Computed values

Task: estimate the LAK on r2SCAN geometries result for a Ga atom (bonded to 4 O; 3.05 Å from the defect) at an O vacancy holding one H (charge +1; as H on metal; the missing O was bonded to 1 In, 1 Ga and 1 Zn; nearest metals Ga at 2.0 Å, In at 2.3 Å, Zn at 2.5 Å, Ga at 2.8 Å and Ga at 3.2 Å) in InGaZnO4 in the amorphous state (remark: such values missed their lab check; a learned potential made the glass).
Answer: ⁷¹Ga quadrupolar coupling constant C_Q 19.7 MHz